Crystal; Symmetry; Functional; Remark; Result
MgO(100)/InAs(110) junction; -; r²SCAN+rVV10 with HSE06 band edges; -; "band offset VBM(film) − VBM(substrate) -1.42 eV; band offset CBM(film) − CBM(substrate) 4.98 eV"
ZnSe(110)/Gd₂Ti₂O₇(110) junction; -; r²SCAN+rVV10 with HSE06 band edges; 4f levels left out; "band offset VBM(film) − VBM(substrate) 2.06 eV; band offset CBM(film) − CBM(substrate) -0.0934 eV"
Fm-3m BaF2(110) on Pnma LaYO3(001); -; r²SCAN+rVV10; -; smallest cross-interface atomic separation 2.31 Å
mu-Ta₆Ni₇; -; r2SCAN; -; "shear modulus G 112 GPa; E 288 GPa"
P42/nmc ZrO2(100) on P42/nmc HfO2(100), fit 3; -; r²SCAN+rVV10; -; "W_sep 3.58 J/m2; smallest cross-interface atomic separation 2.07 Å; interface dipole Δ -0.241 eV"
Ba3Al on amorphous HfSiO4; -; r2SCAN; "a learned potential made the glass; this method failed a lab check: effective work function on HfO₂"; effective work function 3.67 eV
BP(001) contacted by TiAl; -; r2SCAN; -; energy per unit interface area 0.881 J/m2
Fm-3m NaCl(100) on Imma MgB7(010); -; r²SCAN+rVV10; -; "W_sep 0.450 J/m2; smallest cross-interface atomic separation 2.36 Å; interface dipole Δ -0.801 eV"
Fm-3m LiCl(100) on I-42d CaGeN2(100); -; r²SCAN+rVV10 with HSE06 band edges; -; "band offset VBM(film) − VBM(substrate) -2.44 eV; band offset CBM(film) − CBM(substrate) 1.45 eV"
1L-MoSSe/1L-W₀.₅Mo₀.₅Se₂; -; r²SCAN+rVV10 with HSE06 band edges; this method failed a lab check: barrier for holes; band offset VBM(bottom layer) − VBM(top layer) 0.161 eV
Ta₃B₂C; Cmmm; r2SCAN; -; bulk modulus B 305 GPa
InSb(110)/NaH(100) junction; -; r²SCAN+rVV10 with HSE06 band edges; -; "band offset VBM(film) − VBM(substrate) 2.10 eV; band offset CBM(film) − CBM(substrate) -2.71 eV"
C2/m TiO(20-1) on Fm-3m MgO(100); -; r²SCAN+rVV10; -; "smallest cross-interface atomic separation 2.02 Å; interface dipole Δ 1.83 eV"
LiCl(100)/MgS(100) junction, lattice match 2; -; r²SCAN+rVV10; -; "W_sep 0.233 J/m2; smallest cross-interface atomic separation 2.87 Å; interface dipole Δ -0.418 eV"
R3m KNO3(11-20) on R-3m MgAl2Se4(0001); -; r²SCAN+rVV10; -; "W_sep 0.158 J/m2; smallest cross-interface atomic separation 3.13 Å; interface dipole Δ 0.00375 eV"
GaAs–AlP heterointerface, strained to GaAs₀.₅₅P₀.₄₅ (110); -; HSE06 + SOC; -; "band offset CBM(second layer) − CBM(first layer) -0.424 eV; band offset VBM(first layer) − VBM(second layer) 1.15 eV; calculated Eg(first layer) 1.42 eV; calculated Eg(second layer) 2.15 eV"